DFT results

| formula | symmetry | method | result |
|---|---|---|---|
| Ti₄Fe | #139 | r²SCAN | electrons per atom (filled shells, Ti 3d) 3.0; band centre from the Fermi level (filled shells, Ti 3d) -1.40 eV; electrons per atom (filled shells, Fe 3d) 7.0; band centre from the Fermi level (filled shells, Fe 3d) -1.90 eV |
| Sr₂BiPoO₆ | #14 | r²SCAN | electrons per atom (filled shells, Bi 6s) 1.6; band centre from the Fermi level (filled shells, Bi 6s) -8.67 eV; electrons per atom (filled shells, Bi 6p) 1.2; band centre from the Fermi level (filled shells, Bi 6p) -4.72 eV; electrons per atom (filled shells, Po 6p) 1.6; band centre from the Fermi level (filled shells, Po 6p) -5.40 eV |
| C14H8N2 | P21/c | r2SCAN+rVV10 | electrons per atom (filled shells, C 2p) 2.7; band centre from the valence band top (filled shells, C 2p) -5.24 eV; electrons per atom (filled shells, H 1s) 0.7; band centre from the valence band top (filled shells, H 1s) -6.22 eV; electrons per atom (filled shells, N 2p) 3.6; band centre from the valence band top (filled shells, N 2p) -3.73 eV |
| Cs₂TlNi₂F₇ | #139 | r2SCAN+U | electrons per atom (filled shells, Ni 3d) 8.1; band centre from the valence band top (filled shells, Ni 3d) -2.43 eV; electrons per atom (filled shells, F 2p) 5.7; band centre from the valence band top (filled shells, F 2p) -2.94 eV |
| PbCrF4 | I4/mcm | r2SCAN+U | electrons per atom (filled shells, F 2p) 5.6; band centre from the valence band top (filled shells, F 2p) -5.09 eV |
| C₁₇H₁₆Br₂N₂O₂Zn | #2 | r2SCAN+rVV10 | electrons per atom (filled shells, C 2p) 2.7; band centre from the valence band top (filled shells, C 2p) -5.46 eV; electrons per atom (filled shells, O 2p) 4.9; band centre from the valence band top (filled shells, O 2p) -3.86 eV; electrons per atom (filled shells, Br 4p) 5.0; band centre from the valence band top (filled shells, Br 4p) -2.97 eV |
| Heusler LiPd₂Ge | #225 | r²SCAN | electrons per atom (filled shells, Pd 4d) 9.4; band centre from the Fermi level (filled shells, Pd 4d) -3.49 eV; electrons per atom (filled shells, Ge 4s) 1.4; band centre from the Fermi level (filled shells, Ge 4s) -9.54 eV; electrons per atom (filled shells, Ge 4p) 3.0; band centre from the Fermi level (filled shells, Ge 4p) -4.01 eV |
| Au4Sn2BiSb | I4/mmm | r²SCAN | electrons per atom (filled shells, Sb 5p) 3.4; band centre from the Fermi level (filled shells, Sb 5p) -3.43 eV |